Simulation summary

[PBE] orthorhombic Zr2VRu3Si3 (Amm2), -1.2% biaxial strain in the (001) plane: electronic density of states near the Fermi level (within about 0.2 eV) = 0.639 states/eV per atom, spin polarization near the Fermi level = 12.13 %, highest spin magnetic moment among all atomic sites = 0.793 Bohr magnetons, E(ε) − E(0) = 4.831 meV per atom, mean in-plane stress (negative in compression) = -4.303 GPa